Compound & Space group & System & Theory & Remark & Result \\
\hline
rhombohedral LiOsF$_6$ & R$\bar{3}$ & (10$\bar{1}$0) surface, 4.6 Å film & r2SCAN & - & total magnetic moment per atom 0.38 μ_B/atom \\
tetragonal La$_2$Rh$_3$GaSi$_4$ & P$\bar{4}$m2 & point defect V$_{Si}^{0}$ (site 3 of 3), 30-atom cell, from the pure elements & TM & doubtful: it includes the strain energy of another functional's geometry & ΔE$_f$ 2.69 eV \\